intermetallic HfMn$_3$ in I4mm, No. 107; r²SCAN; shear modulus: 35 GPa; modulus of elasticity in tension: 92 GPa
scandium platinum silicide ScPtSi in Pnma, No. 62; r²SCAN; shear modulus: 68 GPa; modulus of elasticity in tension: 178 GPa
strontium titanium oxide Sr$_3$TiO$_5$ in I4/mcm, No. 140; r²SCAN; shear modulus: 48 GPa; modulus of elasticity in tension: 121 GPa
KHf4Se8 in R-3m; r²SCAN; shear modulus: 15 GPa; modulus of elasticity in tension: 37 GPa